Calculated properties

When C54 TiGe2 (Fddd) is calculated with r²SCAN, the avg. Bader vol. (Ti) is 10.7 Å3 and the avg. Bader vol. (Ge) is 18.4 Å3. When Sr4CrMoO8 (strontium chromium molybdenum oxide) (C2/m, #12) is calculated with r²SCAN+U, the avg. Bader vol. (Sr) is 16.3 Å3, the avg. Bader vol. (Cr) is 7.4 Å3, the avg. Bader vol. (Mo) is 9.0 Å3 and the avg. Bader vol. (O) is 13.7 Å3. We ran r²SCAN on YPt2Si2 (yttrium platinum silicide) (I4/mmm, #139) and found that its avg. Bader vol. (Y) is 14.8 Å3, its avg. Bader vol. (Pt) is 21.8 Å3 and its avg. Bader vol. (Si) is 13.6 Å3. When Sr2CoMoO6 (strontium cobalt molybdenum oxide) (P-1, #2) is calculated with r²SCAN+U, the avg. Bader vol. (Sr) is 15.8 Å3, the avg. Bader vol. (Co) is 8.6 Å3, the avg. Bader vol. (Mo) is 8.2 Å3 and the avg. Bader vol. (O) is 12.6 Å3. When the Zr-Pd-In compound ZrPd4In3 (P4/mmm, #123) is calculated with r²SCAN, the avg. Bader vol. (Zr) is 13.4 Å3, the avg. Bader vol. (Pd) is 19.3 Å3 and the avg. Bader vol. (In) is 17.0 Å3. When LaYCu2O2Se2 (P4mm, #99) is calculated with r²SCAN, the avg. Bader vol. (La) is 18.9 Å3, the avg. Bader vol. (Y) is 13.9 Å3, the avg. Bader vol. (Cu) is 13.5 Å3, the avg. Bader vol. (O) is 12.9 Å3 and the avg. Bader vol. (Se) is 26.2 Å3. We ran r²SCAN on the Ti-Fe-Al compound Ti2FeAl (P4/mmm, #123) and found that its avg. Bader vol. (Ti) is 11.3 Å3, its avg. Bader vol. (Fe) is 17.6 Å3 and its avg. Bader vol. (Al) is 19.2 Å3. When KIrPtGe2 (potassium iridium platinum germanide) (I-4m2, #119) is calculated with r²SCAN, the avg. Bader vol. (K) is 21.1 Å3, the avg. Bader vol. (Ir) is 22.3 Å3, the avg. Bader vol. (Pt) is 22.2 Å3 and the avg. Bader vol. (Ge) is 23.0 Å3.